Simulation summary

Calculations on rhombohedral ordered Sc0.5In0.5N in R-3m, #166 ((0001)-plane biaxial strain: -0.8%) with DFT (PBE) yield a calculated band gap of 1.8 eV.